Simulation summary

We ran r²SCAN+SOC on tetragonal CaTiO3 (I4/mcm) and found that its valence-band spin splitting is 0.00 meV, its valence-band spin-splitting strength αv is 0.00 eV Å, its conduction-band spin splitting is 0.00 meV and its spin-splitting parameter α of the conduction band is 0.00 eV Å.
When MgNi4Al3 (R-3m) is calculated with r²SCAN, the worst-axis ρ0λ is 9.44 ×10⁻¹⁶ Ω m².